First-principles data

TiRu6Rh in Fm-3m was studied in PBEsol, where its mean atomic volume equals 13.6 Å3/atom. GeO2 in Pna2_1 was studied in PBEsol, where its static k value equals 5.5. When GeO2 (phase not stated) is measured, the static permittivity is 7.44 (in the basal plane, 298 K, infrared). BeHg3S4 in I-42m was studied in r2SCAN+D3(BJ)-ATM (remark: doubtful), where its static k value equals 18.8. SrCaLa4In2N2 in I4/mmm was studied in BLYP, where its mean atomic volume equals 28.4 Å3/atom.